First-principles data

[the Bethe-Salpeter equation (on r2SCAN's bands)] (B3P4H16)(BF4) in P2_1/m: binding energy of the lowest singlet exciton by the Bethe-Salpeter equation = 1.576 eV, height of the lowest singlet exciton above the lowest triplet = 575.4 meV, best-polarised oscillator strength of the first bright exciton = 15.2 per nm³, total oscillator strength of the first bright exciton = 5.05 per nm³, separation of the lowest singlet from the first that isn't dark = 0.000 meV, height of the first bright exciton above the lowest singlet = 0.000 meV
[the Bethe-Salpeter equation (on r2SCAN's bands)] CsScO(CO3) in P-62m: binding energy of the lowest singlet exciton by the Bethe-Salpeter equation = 1.174 eV, height of the first bright exciton above the lowest singlet = 0.000 meV, separation of the lowest singlet from the first that isn't dark = 0.000 meV, total oscillator strength of the first bright exciton = 0.14 per nm³, best-polarised oscillator strength of the first bright exciton = 0.2 per nm³, height of the lowest singlet exciton above the lowest triplet = 145.1 meV